Computed values

* amorphous-phase TiSi2O6, one Ne atom, at one cell's bottleneck, in a ring of 3 Ti, 4 Si and 7 O atoms, centred 2.04 Å from the nearest atom of the undisturbed glass, closest contact Ne to O 2.32 Å: r²SCAN+rVV10 (remark: a learned potential made the glass) diffusion jump length λ 4.9 Å, maximum net host-atom displacement Δr_max for the jump 0.0 Å, migration energy Em for that individual jump from its shallower side, computed with coarser settings 0.51 eV, barrier height of that single hop above the lower of its two minima, at coarser numerical settings 0.52 eV